| Compound | Symmetry | System | Theory | Remark | Result | expt. |
|---|---|---|---|---|---|---|
| half-Heusler BiPdHo | - | - | hybrid DFT (HSE06) | - | S (undoped, τ ∝ 1/DOS, 300 K) -247 μV K⁻¹; S (undoped, τ ∝ 1/DOS, 600 K) -98 μV K⁻¹; S (undoped, τ ∝ 1/DOS, 900 K) -3 μV K⁻¹ | - |
| In2Ag2Te3Se | No. 5 | holes | r²SCAN + SOC | The undoped crystal's own electrons and holes change the coefficient by 10 μV/K or more up to 10¹⁸ per cm³ at 600 K and up to 10¹⁹ at 900 K, and the second set's often at heavier doping and lower temperature too. Those values, of which some even have their sign reversed, hang on the gap, and on giving electrons and holes the same relaxation time. r2SCAN usually makes a gap too narrow. HSE06 gives these bands a gap of 0.79 eV | peak τ-scaled power factor σS²/τ at 300 K 5.4 ×10¹⁰ W/(m K² s); peak τ-scaled power factor σS²/τ at 600 K 17 ×10¹⁰ W/(m K² s); peak τ-scaled power factor σS²/τ at 900 K 30 ×10¹⁰ W/(m K² s) | - |
| Ca2MgBi2 | Cmc21 | - | r²SCAN and r²SCAN+rVV10 | - | static dielectric constant 19 | - |
| IrTiSr2O6 | No. 12 | at 300 K | DFT (r2SCAN) | - | median MFP of heat-carrying phonons 6.4 nm; median group speed of heat-conducting phonon modes 3.1 km s⁻¹; median phonon scattering time for heat-carrying modes 2.6 ps | - |
| rhombohedral KIO3 | - | - | DFT (r2SCAN) | - | static dielectric constant 9 | KIO3 (P1): static permittivity 10 (293 K, at 100 kHz) |
| CuYBaTe2Se | No. 63 | - | r²SCAN+rVV10 | - | Ba a-axis RMS displacement at 298 K 0.095 Å; u_rms(Ba) along b at 298 K 0.109 Å; root-mean-square displacement of barium along the c axis at 298 K 0.112 Å; Y a-axis RMS displacement at 298 K 0.090 Å; u_rms(Y) along b at 298 K 0.097 Å; root-mean-square displacement of yttrium along the c axis at 298 K 0.091 Å | - |
| RuGaSr4O8 | No. 65 | at 600 K | DFT (r2SCAN) | - | κph 2.5 W m-1 K-1; lattice thermal conductivity without isotope scattering 2.5 W m-1 K-1; phonon thermal conductivity for a grain size of 100 nm 2.2 W m-1 K-1; lattice thermal diffusivity 0.86 mm²/s; ρc_v 2.88 MJ/(m³ K); heat-capacity-weighted relative anharmonic linewidth (% of phonon frequency) 6.4 | - |
| LiGaBr4 | P21/c | - | hybrid DFT (HSE06) | - | high-frequency dielectric constant ε∞ 3.20; real part of the refractive index 1.79; birefringence Δn 0.057; below-gap reflectance 0.080; electronic polarisability 16.9 Å³ per formula unit | - |
| FeS | Cmme | at 300 K | r²SCAN+rVV10 | - | median group speed of heat-carrying modes in the direction of poorest heat conduction 1.3 km s⁻¹; median τ of heat-carrying phonons along the direction of lowest κ 52 ps | - |
| Ag2TiO3 | C2/c | electrons | r²SCAN + SOC | - | Seebeck coefficient at 900 K and a carrier concentration of 1e+18 cm⁻³ -676 μV K⁻¹; Seebeck coefficient at 900 K and a carrier concentration of 1e+19 cm⁻³ -478 μV K⁻¹; Seebeck coefficient at 900 K and a carrier concentration of 1e+20 cm⁻³ -282 μV K⁻¹; Seebeck coefficient at 900 K and a carrier concentration of 1e+21 cm⁻³ -101 μV K⁻¹ | - |
| Co2N | No. 58 | - | DFT (r2SCAN) | without LO-TO splitting | highest optical phonon frequency at Γ 580 cm^-1 | - |
| CdIn4P4S | R3m | at 300 K | r²SCAN+rVV10 | - | κph 20 W m-1 K-1; lattice thermal conductivity without isotope scattering 21 W m-1 K-1; phonon thermal conductivity for a grain size of 100 nm 8.0 W m-1 K-1; lattice thermal diffusivity 14 mm²/s; ρc_v 1.48 MJ/(m³ K); heat-capacity-weighted relative anharmonic linewidth (% of phonon frequency) 0.44 | - |